Computed values

Interstitial F next to interstitial H in bixbyite In2O3 (Ia-3) (charge +1, spin 1/2, about C1 symmetry, nucleus: In with 6 O at 2.08 to 2.27 Å, 2.27 Å from the atom with the most spin) was studied in r²SCAN on HSE06 geometries (remark: the defect's images may have set the spin's place), where its NQCC of ¹¹⁵In equals 232 MHz and its spin-up minus spin-down electron count in the atom's Voronoi cell equals -0.007 electrons.